At the GGA-PBEsol level, trigonal magnesium metaphosphate (MgP2O6) (P-31m, #162) shows an elastic stiffness constant C13 of 54.28 GPa, an elastic stiffness constant C33 of 233.9 GPa, an elastic stiffness constant C44 of 71.03 GPa, a Poisson's ratio from the Hill-averaged bulk and shear moduli of 0.233, an isotropic aggregate VP of 9.268 km/s and an isotropic aggregate VS of 5.468 km/s.
According to r²SCAN+D3(BJ), triclinic C9H8BrNS (P-1, #2) (at 0.5 GPa) (remark: doubtful: the cells may differ in a second way, such as a distortion that only some of them made, so their differences needn't come from the stated change) has a mh* (harmonic average over directions) of 3.181 mₑ.
According to r²SCAN, hexagonal ZrNi2Sb (P6_3/mmc, #194) has a bulk modulus K of 159 GPa.
At the GGA-PBEsol level, hexagonal SrAuAs (P6_3/mmc, #194) shows an elastic stiffness constant C44 of 29.32 GPa, a Poisson's ratio from the Hill-averaged bulk and shear moduli of 0.258, an isotropic aggregate VP of 3.714 km/s, an isotropic aggregate VS of 2.122 km/s and a ΘD (elastic) of 242.9 K.